Relaxed structures from a DFT study of the reaction O-H* + Si3H8 → O-SiH2(SiH3)* + SiH4 (first ligand exchange) on amorphous SiO2 with 4.1 OH per nm²

They can include metastable forms, forms that only their symmetry keeps from distorting, and reference structures, such as a clean host or a free molecule. Many lattices were held, and may come from another functional. Learned potentials proposed many of the starting structures, and made any amorphous part.

A slab (16 H, 60 O and 31 Si atoms), relaxed in r2SCAN+rVV10 with the first 34 atoms held:
107
Lattice="12.0481 0 0 -0.1842 12.0409 0 0 0 27.5" pbc="T T F"
H 6.495 8.504 6
H 1.397 2.37 6.221
H 5.891 4.253 6.189
H 11.44 11.547 6.235
O 0.269 11.591 6.618
O 0.771 2.226 6.933
O 8.161 3.645 7.092
H 10.633 4.226 7.212
Si 6.606 3.958 7.436
Si 6.571 8.685 7.449
Si 0.771 0.764 7.654
O 7.192 10.182 7.743
H 2.94 4.14 7.884
Si 9.444 3.98 8.027
O 5.941 2.668 8.148
O 7.549 7.546 8.092
O 5.076 8.57 8.086
O 2.237 0.405 8.21
O 6.488 5.182 8.481
O 9.145 0.083 8.704
O 11.695 0.874 8.784
O 9.067 5.368 8.81
O 3.884 10.753 8.875
O 9.703 2.679 8.951
Si 7.654 6.183 8.968
Si 7.948 10.878 9
Si 3.326 0.06 9.347
Si 10.2 1.178 9.301
Si 4.285 9.267 9.312
O 8.806 9.659 9.647
O 2.968 8.441 9.835
O 6.863 11.426 10.101
O 5.329 9.28 10.562
O 2.308 11.819 10.685
Si 3.017 4.293 9.329
O 3.005 5.889 9.461
O 4.471 1.165 9.661
Si 5.368 2.515 9.671
O 4.387 3.749 9.991
O 1.81 3.583 10.151
O 7.321 6.418 10.536
Si 2.851 7.02 10.573
O 6.533 2.62 10.81
O 10.354 1.093 10.903
Si 9.2 9.47 11.213
O 1.407 6.794 11.281
O 10.69 9.99 11.487
O 11.732 3.278 11.554
O 4.136 7.026 11.576
Si 1.301 3.311 11.667
O 9.005 7.956 11.712
Si 7.11 11.488 11.705
O 9.047 3.177 11.78
Si 10.456 2.36 11.918
Si 4.963 8.4 11.91
O 7.97 0.858 12.041
Si 7.612 2.432 12.013
Si 7.658 7.082 11.965
Si 2.014 0.281 12.143
O 8.183 10.358 12.103
O 1.95 1.916 12.224
O 0.338 11.782 12.382
O 6.41 7.999 12.489
O 1.699 4.575 12.639
Si 1.183 6.124 12.747
O 5.866 11.32 12.725
O 3.966 9.255 12.847
Si 11.428 10.567 12.803
O 7.942 6.048 13.168
O 2.774 11.627 13.269
O 10.737 1.823 13.41
O 11.719 6.141 13.352
O 0.233 9.309 13.355
O 7.135 2.763 13.523
O 1.972 7.173 13.72
O 10.351 11.212 13.856
Si 3.378 10.278 13.955
Si 1.178 8.457 14.367
Si 5.962 11.277 14.378
Si 10.307 0.678 14.468
H 8.027 10.408 14.492
Si 8.239 6.461 14.727
O 9.703 7.192 14.747
O 8.764 0.961 14.825
Si 11.196 6.615 14.838
O 6.239 0.729 14.948
Si 7.39 1.86 14.879
O 2.284 9.507 14.882
O 7.145 10.262 14.855
O 4.582 10.674 14.937
H 7.036 8.342 15.141
H 2.578 1.828 15.224
O 7.108 7.399 15.363
O 0.154 7.765 15.423
H 1.489 3.949 15.484
O 8.356 5.109 15.626
O 11.239 0.779 15.767
O 11.112 5.333 15.844
H 11.889 4.771 15.95
H 9.262 4.939 15.938
H 7.54 3.711 16.069
Si 1.85 2.682 16.192
O 7.302 2.768 16.186
Si 11.955 1.623 16.977
H 2.73 3.047 17.327
H 11.008 2.635 17.516
H 0.251 0.668 18.055

A slab (16 H, 60 O and 31 Si atoms), relaxed in r2SCAN+rVV10 with the first 34 atoms held:
107
Lattice="12.0481 0 0 -0.1842 12.0409 0 0 0 27.5" pbc="T T F"
H 6.495 8.504 6
H 1.397 2.37 6.221
H 5.891 4.253 6.189
H 11.44 11.547 6.235
O 0.269 11.591 6.618
O 0.771 2.226 6.933
O 8.161 3.645 7.092
H 10.633 4.226 7.212
Si 6.606 3.958 7.436
Si 6.571 8.685 7.449
Si 0.771 0.764 7.654
O 7.192 10.182 7.743
H 2.94 4.14 7.884
Si 9.444 3.98 8.027
O 5.941 2.668 8.148
O 7.549 7.546 8.092
O 5.076 8.57 8.086
O 2.237 0.405 8.21
O 6.488 5.182 8.481
O 9.145 0.083 8.704
O 11.695 0.874 8.784
O 9.067 5.368 8.81
O 3.884 10.753 8.875
O 9.703 2.679 8.951
Si 7.654 6.183 8.968
Si 7.948 10.878 9
Si 3.326 0.06 9.347
Si 10.2 1.178 9.301
Si 4.285 9.267 9.312
O 8.806 9.659 9.647
O 2.968 8.441 9.835
O 6.863 11.426 10.101
O 5.329 9.28 10.562
O 2.308 11.819 10.685
Si 3.015 4.297 9.328
O 3.012 5.894 9.453
O 4.471 1.165 9.66
Si 5.366 2.516 9.67
O 4.383 3.749 9.99
O 1.805 3.6 10.156
O 7.326 6.419 10.537
Si 2.855 7.019 10.57
O 6.529 2.625 10.808
O 10.355 1.096 10.903
Si 9.2 9.476 11.216
O 1.412 6.782 11.28
O 10.686 10.005 11.501
O 11.732 3.281 11.558
O 4.14 7.024 11.573
Si 1.301 3.313 11.671
O 9.01 7.961 11.713
Si 7.109 11.491 11.706
O 9.043 3.185 11.768
Si 10.451 2.366 11.912
Si 4.966 8.397 11.909
O 7.966 0.864 12.035
Si 7.61 2.437 12.008
Si 7.663 7.084 11.966
Si 2.018 0.283 12.143
O 8.182 10.363 12.105
O 1.956 1.917 12.213
O 0.344 11.783 12.393
O 6.413 7.998 12.489
O 1.7 4.571 12.654
Si 1.189 6.122 12.75
O 5.865 11.321 12.727
O 3.969 9.249 12.848
Si 11.425 10.576 12.819
O 7.951 6.053 13.171
O 2.784 11.626 13.261
O 10.716 1.831 13.405
O 11.727 6.137 13.361
O 0.217 9.31 13.374
O 7.135 2.768 13.519
O 1.975 7.18 13.716
O 10.366 11.229 13.887
Si 3.381 10.277 13.951
Si 1.177 8.457 14.372
Si 5.956 11.285 14.381
Si 10.288 0.702 14.479
H 8.035 10.462 14.558
Si 8.248 6.462 14.731
O 8.736 0.942 14.816
O 9.718 7.179 14.759
O 6.215 0.742 14.941
Si 7.375 1.863 14.876
Si 11.21 6.602 14.851
O 2.282 9.512 14.879
O 7.14 10.277 14.869
O 4.58 10.672 14.939
H 1.51 1.369 15.017
H 7.052 8.351 15.139
O 7.124 7.409 15.365
O 0.17 7.751 15.437
O 8.354 5.108 15.629
O 11.172 0.896 15.807
H 9.255 4.935 15.949
O 11.121 5.32 15.857
H 7.533 3.711 16.068
H 11.894 4.789 16.069
Si 0.662 1.3 16.238
O 7.292 2.769 16.183
H 0.635 2.675 16.818
H 0.811 10.42 17.33
Si 1.287 11.758 17.759
H 2.769 11.787 17.771
H 0.954 0.005 19.119

A slab (16 H, 60 O and 31 Si atoms), relaxed in r2SCAN+rVV10 with the first 34 atoms held:
107
Lattice="12.0481 0 0 -0.1842 12.0409 0 0 0 27.5" pbc="T T F"
H 6.495 8.504 6
H 1.397 2.37 6.221
H 5.891 4.253 6.189
H 11.44 11.547 6.236
O 0.269 11.59 6.618
O 0.771 2.226 6.933
O 8.161 3.645 7.092
H 10.634 4.226 7.212
Si 6.606 3.958 7.436
Si 6.571 8.685 7.449
Si 0.771 0.764 7.654
O 7.192 10.182 7.744
H 2.94 4.14 7.884
Si 9.444 3.98 8.027
O 5.941 2.668 8.148
O 7.549 7.546 8.092
O 5.076 8.57 8.086
O 2.237 0.405 8.21
O 6.488 5.182 8.481
O 9.145 0.083 8.704
O 11.695 0.874 8.784
O 9.067 5.368 8.81
O 3.884 10.753 8.875
O 9.703 2.679 8.951
Si 7.654 6.183 8.968
Si 7.948 10.878 9
Si 3.326 0.06 9.346
Si 10.2 1.178 9.301
Si 4.285 9.267 9.312
O 8.806 9.659 9.647
O 2.968 8.441 9.835
O 6.863 11.426 10.101
O 5.329 9.28 10.562
O 2.308 11.819 10.685
Si 3.014 4.297 9.328
O 3.011 5.893 9.457
O 4.471 1.164 9.662
Si 5.365 2.517 9.67
O 4.381 3.748 9.991
O 1.802 3.596 10.15
O 7.323 6.42 10.536
Si 2.852 7.02 10.572
O 6.529 2.628 10.807
O 10.352 1.094 10.903
Si 9.196 9.477 11.217
O 1.407 6.785 11.277
O 10.682 10.003 11.508
O 11.727 3.28 11.551
O 4.135 7.027 11.578
Si 1.296 3.312 11.665
O 9.004 7.963 11.714
Si 7.107 11.494 11.706
O 9.042 3.185 11.773
Si 10.449 2.364 11.914
Si 4.963 8.4 11.91
O 7.965 0.867 12.033
Si 7.608 2.44 12.008
Si 7.659 7.084 11.966
Si 2.012 0.282 12.14
O 8.179 10.365 12.106
O 1.949 1.916 12.21
O 0.336 11.788 12.386
O 6.409 7.998 12.491
O 1.694 4.57 12.646
Si 1.18 6.12 12.745
O 5.863 11.33 12.726
O 3.968 9.261 12.843
Si 11.427 10.576 12.821
O 7.945 6.051 13.169
O 2.764 11.627 13.274
O 10.723 1.83 13.406
O 11.717 6.141 13.351
O 0.233 9.316 13.368
O 7.126 2.771 13.516
O 1.971 7.169 13.715
O 10.377 11.229 13.899
Si 3.376 10.277 13.954
Si 1.18 8.451 14.368
Si 5.953 11.292 14.38
Si 10.29 0.705 14.482
H 8.026 10.45 14.539
Si 8.242 6.465 14.728
O 9.71 7.188 14.749
O 8.734 0.95 14.803
H 2.467 2.507 14.829
Si 11.201 6.606 14.842
O 6.214 0.747 14.946
Si 7.374 1.869 14.873
O 2.296 9.49 14.882
O 7.134 10.28 14.866
O 4.574 10.683 14.938
H 7.039 8.349 15.132
O 7.116 7.409 15.363
O 0.161 7.754 15.427
O 8.353 5.115 15.63
O 11.151 0.914 15.818
O 11.109 5.324 15.845
H 9.259 4.937 15.936
H 11.89 4.795 16.049
H 7.542 3.718 16.063
Si 1.998 2.453 16.234
O 7.298 2.776 16.18
H 0.944 11.44 16.166
H 1.3 3.743 16.523
Si 0.518 0.677 16.617
H 3.157 2.366 17.154
H 0.213 0.579 18.063

A slab (16 H, 60 O and 31 Si atoms), relaxed in r2SCAN+rVV10 with the first 34 atoms held:
107
Lattice="12.0481 0 0 -0.1842 12.0409 0 0 0 27.5" pbc="T T F"
H 6.495 8.504 6
H 1.397 2.37 6.221
H 5.891 4.253 6.189
H 11.44 11.547 6.236
O 0.269 11.59 6.618
O 0.771 2.226 6.933
O 8.161 3.645 7.092
H 10.634 4.226 7.212
Si 6.606 3.958 7.436
Si 6.571 8.685 7.449
Si 0.771 0.764 7.654
O 7.192 10.182 7.744
H 2.94 4.14 7.884
Si 9.444 3.98 8.027
O 5.941 2.668 8.148
O 7.549 7.546 8.092
O 5.076 8.57 8.086
O 2.237 0.405 8.21
O 6.488 5.182 8.481
O 9.145 0.083 8.704
O 11.695 0.874 8.784
O 9.067 5.368 8.81
O 3.884 10.753 8.875
O 9.703 2.679 8.951
Si 7.654 6.183 8.968
Si 7.948 10.878 9
Si 3.326 0.06 9.346
Si 10.2 1.178 9.301
Si 4.285 9.267 9.312
O 8.806 9.659 9.647
O 2.968 8.441 9.835
O 6.863 11.426 10.101
O 5.329 9.28 10.562
O 2.308 11.819 10.685
Si 3.014 4.293 9.329
O 3.001 5.889 9.461
O 4.471 1.165 9.662
Si 5.365 2.517 9.67
O 4.383 3.749 9.99
O 1.807 3.581 10.15
O 7.324 6.418 10.537
Si 2.85 7.02 10.573
O 6.531 2.628 10.806
O 10.354 1.094 10.903
Si 9.197 9.476 11.216
O 1.405 6.791 11.281
O 10.684 10 11.503
O 11.731 3.279 11.556
O 4.135 7.025 11.576
Si 1.3 3.309 11.667
O 9.006 7.961 11.713
Si 7.108 11.492 11.706
O 9.045 3.183 11.775
Si 10.452 2.362 11.915
Si 4.964 8.398 11.909
O 7.966 0.865 12.032
Si 7.61 2.438 12.007
Si 7.661 7.083 11.966
Si 2.013 0.279 12.142
O 8.18 10.364 12.106
O 1.948 1.913 12.223
O 0.337 11.785 12.386
O 6.411 7.997 12.489
O 1.702 4.571 12.638
Si 1.183 6.119 12.746
O 5.865 11.328 12.728
O 3.972 9.255 12.847
Si 11.429 10.571 12.818
O 7.947 6.052 13.171
O 2.768 11.621 13.268
O 10.726 1.825 13.407
O 11.719 6.131 13.353
O 0.235 9.311 13.364
O 7.128 2.769 13.516
O 1.972 7.167 13.719
O 10.377 11.221 13.894
Si 3.376 10.273 13.956
Si 1.179 8.449 14.37
Si 5.952 11.291 14.382
Si 10.292 0.696 14.479
H 8.028 10.462 14.564
Si 8.242 6.468 14.73
O 8.735 0.94 14.797
Si 11.198 6.604 14.841
O 9.71 7.194 14.753
O 6.216 0.746 14.947
Si 7.379 1.865 14.871
O 2.293 9.49 14.882
O 7.131 10.278 14.871
O 4.573 10.683 14.94
H 2.983 2.123 14.989
H 7.04 8.352 15.135
H 1.15 3.589 15.436
O 7.114 7.411 15.361
O 0.157 7.754 15.426
O 8.356 5.119 15.633
O 11.151 0.899 15.816
O 11.11 5.319 15.843
H 11.838 4.685 15.866
H 9.267 4.944 15.93
Si 1.986 2.494 16.018
H 7.556 3.715 16.062
O 7.315 2.772 16.178
H 0.954 11.454 16.229
Si 0.541 0.725 16.592
H 2.668 3.038 17.216
H 0.269 0.746 18.046
